hafnium tantalum tungsten silicide HfTaW2Si2 in Fmm2 by MACE-MPA-0 (machine-learned potential) → bulk elastic modulus 245 GPa
intermetallic CaAuInGa in C2/m by PBEsol → bulk elastic modulus 70 GPa
barium gold germanide BaAuGe2 in R-3m by PET-OMat-S (machine-learned potential) → bulk elastic modulus 48 GPa
Li6NO5I in F-43m by PBEsol → bulk elastic modulus 59 GPa
silver manganese zirconium selenide Ag2MnZrSe4 in Fmm2 by PBEsol → bulk elastic modulus 56 GPa
InSiS3 in P-31m by rVV10 → bulk elastic modulus 35 GPa
Nb8Te3S in I4mm by rVV10 → bulk elastic modulus 65 GPa
intermetallic CrRu2Pb in R-3m by SevenNet-l3i5 (machine-learned potential) → bulk elastic modulus 178 GPa
Ta2Nb3C2N3 in P-6m2 by MACE-MPA-0 (machine-learned potential) → bulk elastic modulus 347 GPa
Cd3Te2Cl2 in I213 by PBE0-1/3+SOC → bulk elastic modulus 17 GPa
PbFCl-type LaSeF by r2SCAN → bulk elastic modulus 90 GPa
beryllium magnesium selenide BeMgSe2 in I-42d by PET-OMAD-S (machine-learned potential) → bulk elastic modulus 59 GPa
KNaPH in P3m1 by MACE-MPA-0 (machine-learned potential) → bulk elastic modulus 20 GPa
SnInSeS in R3m by PBEsol → bulk elastic modulus 51 GPa
tin antimonide SnSb3 in R-3m by PBEsol → bulk elastic modulus 43 GPa
Nb3Ta in Fm-3m by HSE06 → bulk elastic modulus 187 GPa